{"formula": "CH3 adsorbed on Ir(111) precovered with 1.9 (Cp) per nm²", "case": "1.61 nm² cell", "xc": "optB88-vdW//rev-vdW-DF2", "remark": "the same calculation in rev-vdW-DF2 missed its lab check on clean surfaces; the layer has a lower arrangement that the search missed; the clean surface's cell may differ in width", "change in adsorption energy from the clean surface (positive if weaker) [eV]": 0.06}
{"formula": "NH2NH adsorbed on Ru(0001) precovered with hexafluoroacetylacetonate at 1.3 per nm²", "case": "1.59 nm² cell, hfac: hexafluoroacetylacetonate", "xc": "optB88-vdW//rev-vdW-DF2", "remark": "the same calculation in rev-vdW-DF2 missed its lab check on clean surfaces; the clean surface's cell may differ in width", "change in adsorption energy from the clean surface (positive if weaker) [eV]": -0.45}
{"formula": "CH3OH adsorbed on Mo(321) precovered with 2.4 (Cp) per nm²", "case": "1.67 nm² cell", "xc": "rev-vdW-DF2", "remark": "this method missed its lab check on clean surfaces; the layer has a lower arrangement that the search missed; the clean surface's cell may differ in width", "change in adsorption energy from the clean surface (positive if weaker) [eV]": 0.40}